First-principles data

HSE06 + spin-orbit coupling run on interface of Al0.6875In0.3125N with GaN on a (10−10) Al0.6875In0.3125N substrate (remark: this method failed a lab check: barrier for holes) finished: hole barrier from the first layer into the second = -0.274 eV
HSE06 + spin-orbit coupling run on interface of Ga0.5Al0.5N with In0.25Al0.375Ga0.375N on a (0001) GaN substrate (remark: this method failed a lab check: barrier for holes) finished: hole barrier from the first layer into the second = -0.298 eV
HSE06 + spin-orbit coupling run on interface of Al0.6875In0.3125N with Ga0.75Al0.25N on a (10−10) GaN substrate (remark: this method failed a lab check: barrier for holes) finished: hole barrier from the first layer into the second = -0.047 eV